DFT results

crystal & space group & theory & average volume per atom [Å3/atom] \\
\hline
alpha-Mg$_{3}$Bi$_{2}$ & - & SevenNet-0 (machine-learned potential) & 29.1 \\
Zr$_{2}$Co$_{2}$In & P4/mbm, No. 127 & BLYP & 17.7 \\